Computed values

Formula & Symmetry & System & Functional & Remark & Result & expt. \\
\hline
WSnTe₄ & P3m1 & - & rev-vdW-DF2 & - & density of states within about 0.2 eV of the Fermi level 0.581 states/eV per atom & - \\
AlB2-type HfB2 & P6/mmm & - & DFT (PBEsol) & - & density of states within about 0.2 eV of the Fermi level 0.101 states/eV per atom; Drude plasma energy (mean over directions) 4.740 eV; Drude plasma energy (in the basal plane) 4.814 eV; Drude plasma energy (along c) 4.590 eV; resistivity times mean free path, ρλ (mean over directions) 21.58 10⁻¹⁶ Ω m²; resistivity times mean free path, ρλ (in the basal plane) 20.96 10⁻¹⁶ Ω m² & - \\
NiSi & Pmmn & -2.4% biaxial strain in the (100) plane & SCAN & - & density of states within about 0.2 eV of the Fermi level 0.262 states/eV per atom; mean Fermi velocity 6.019 10⁵ m/s & - \\
Ca₂TiNbO₆ & P4/mmm & - & DFT (PBE) & - & density of states within about 0.2 eV of the Fermi level 0.194 states/eV per atom & - \\
Ag6AlBi & Pmm2 & +0.75% uniaxial strain along [010] & r2SCAN meta-GGA & - & density of states within about 0.2 eV of the Fermi level 0.272 states/eV per atom & - \\
CaAu5 & F-43m & -3% biaxial strain in the (111) plane & vdW-DF & - & density of states within about 0.2 eV of the Fermi level 0.322 states/eV per atom & - \\
Cd₃B₂Ge₃C₂ & P-6m2 & - & r2SCAN meta-GGA & - & density of states within about 0.2 eV of the Fermi level 0.321 states/eV per atom & - \\
TiCu & Amm2 & under uniaxial strain of -3% in the [100] direction, other dimensions fixed & DFT-LDA & - & density of states within about 0.2 eV of the Fermi level 0.930 states/eV per atom; energy relative to the unstrained cell 8.076 meV/atom; uniaxial stress, positive in tension -6.685 GPa & - \\
hafnium disilicide (HfSi₂) & P6/mmm & - & WC & - & density of states within about 0.2 eV of the Fermi level 0.539 states/eV per atom; mean Fermi velocity 7.180 10⁵ m/s & - \\
BiTiO₃ & R3m & - & DFT (PBEsol) & - & density of states within about 0.2 eV of the Fermi level 0.566 states/eV per atom & - \\
Ti2InC & P63/mmc & - & WC & - & density of states within about 0.2 eV of the Fermi level 0.305 states/eV per atom & - \\
Au2Ag & P63/mmc & on the lattice of Au2In & DFT (PBE) & - & density of states within about 0.2 eV of the Fermi level 0.273 states/eV per atom & - \\
Pd2Au3Cd2Si3 & P2/m & on the lattice of Pd2Au3In2Si3 & DFT (PBEsol) & doubtful & density of states within about 0.2 eV of the Fermi level 0.365 states/eV per atom & - \\
PtCu₅ & P4/mmm & - & DFT (PBE) & - & density of states within about 0.2 eV of the Fermi level 0.359 states/eV per atom & - \\
Nb₆SiAs & Pm-3 & fixed V₆SiAs cell & WC & - & density of states within about 0.2 eV of the Fermi level 0.808 states/eV per atom & - \\
LiCa₂GaO₄ & P4/mmm & - & PBE+rVV10L & - & density of states within about 0.2 eV of the Fermi level 0.194 states/eV per atom & - \\
Fe₂CoNi & P4/mmm & - & DFT-LDA & - & density of states within about 0.2 eV of the Fermi level 1.158 states/eV per atom; mean Fermi velocity 2.549 10⁵ m/s; spin polarisation near the Fermi level -74.09 %; largest spin moment on one atom 2.809 μB & - \\
Ni₃Cu₃Sb₂ & Pmm2 & - & r2SCAN meta-GGA & - & density of states within about 0.2 eV of the Fermi level 0.498 states/eV per atom & - \\
Hf₂TaNiSi₄ & Pm & - & DFT (PBEsol) & - & density of states within about 0.2 eV of the Fermi level 0.443 states/eV per atom & - \\
CuWMoAl & F-43m & fixed TiWMoAl cell & DFT-LDA & - & density of states within about 0.2 eV of the Fermi level 0.567 states/eV per atom; mean Fermi velocity 5.058 10⁵ m/s & - \\
MgAl₂CGe & P3m1 & - & BLYP & - & density of states within about 0.2 eV of the Fermi level 0.162 states/eV per atom & - \\
Hg₂PI & P3m1 & - & rSCAN & - & density of states within about 0.2 eV of the Fermi level 0.056 states/eV per atom & - \\
PdAu & Pm-3m & - & WC & - & density of states within about 0.2 eV of the Fermi level 0.663 states/eV per atom & - \\
nickel disilicide (NiSi₂) & Fm-3m & +2.4% [001] uniaxial strain & r2SCAN meta-GGA & - & density of states within about 0.2 eV of the Fermi level 0.273 states/eV per atom; mean Fermi velocity 7.195 10⁵ m/s & - \\
Pd2AuIn & Fm-3m & at 2.5 GPa & DFT (PBEsol) & - & density of states within about 0.2 eV of the Fermi level 0.376 states/eV per atom; mean Fermi velocity 9.085 10⁵ m/s & - \\
nickel(II) hexafluorosilicate (NiSiF₆) & P4/mmm & - & DFT-LDA & - & density of states within about 0.2 eV of the Fermi level 0.361 states/eV per atom; spin polarisation near the Fermi level -73.01 %; largest spin moment on one atom 1.030 μB & - \\
OsFeSb₃As & Pm & -3% [010] uniaxial strain & DFT (PBEsol) & doubtful & density of states within about 0.2 eV of the Fermi level 0.206 states/eV per atom & - \\
Ni₃Fe & R-3m & -3.6% [0001] uniaxial strain & DFT (PBEsol) & - & density of states within about 0.2 eV of the Fermi level 1.198 states/eV per atom; mean Fermi velocity 2.688 10⁵ m/s; spin polarisation near the Fermi level -68.56 %; largest spin moment on one atom 2.442 μB; energy relative to the unstrained cell 18.10 meV/atom; uniaxial stress, positive in tension -14.95 GPa & unstrained Fe0.25Ni0.75 (Pm-3m): ordered moment = 3.1 μB (single crystal, for Fe, 300 K, atomically ordered, neutron scattering) \\
Pt₂Ge & P6₃/mmc & - & DFT (PBEsol) & - & density of states within about 0.2 eV of the Fermi level 0.546 states/eV per atom & - \\
IrCoAl₂ & P4/mmm & +1.6% [100] uniaxial strain & DFT (PBE) & - & density of states within about 0.2 eV of the Fermi level 0.274 states/eV per atom; mean Fermi velocity 4.533 10⁵ m/s; spin polarisation near the Fermi level 23.48 %; largest spin moment on one atom 0.321 μB & - \\
CoCu & Cm & - & PW91 & - & density of states within about 0.2 eV of the Fermi level 0.947 states/eV per atom; spin polarisation near the Fermi level -63.53 %; largest spin moment on one atom 1.567 μB & - \\
Au₂Cu₂In₃Sn & Pmm2 & -0.5% (001) biaxial strain & r2SCAN meta-GGA & - & density of states within about 0.2 eV of the Fermi level 0.300 states/eV per atom; energy relative to the unstrained cell 0.329 meV/atom; mean in-plane stress, positive in tension -0.558 GPa & - \\